Simulation summary

We ran DFT-r2SCAN on Cu3ScSe3 (space group R-3) and found that its ε∞ (r2SCAN) is 11.93. When YCoNi2 (space group R-3m, rhombohedral) is calculated with DFT-PBEsol, the mass density is 7.97 g/cm³ and the density of states at the Fermi level is 1.10 per eV per atom. When chromic arsenate (space group P-421m, tetragonal) is calculated with PBE+U, the E_f is -1.8 eV per atom. When CrAsO4 (phase not stated) is measured, the formation enthalpy is -1062.1 kJ/mol (298.15 K). We ran DFT-HSE06 on RbBaAsO4 (space group C2/m) and found that its calculated band gap is 5.8 eV. When Ta3Co2Ni4Ga3 (space group I4/mmm) (no spin) is calculated with DFT-r2SCAN, the E_f is -0.3 eV per atom. We ran r²SCAN+rVV10 on Lu2CdS4 (space group Fd-3m, cubic) and found that its magnetic moment per atom is 0.0 Bohr magnetons per atom. We ran DD-r²SCANH with spin-orbit coupling on BaBiO2I (space group Cmcm, orthorhombic) and found that its calculated band gap is 4.6 eV. When SrCu2As4 (space group Fddd, orthorhombic) is calculated with DFT-r2SCAN, the average volume per atom is 22 A^3/atom.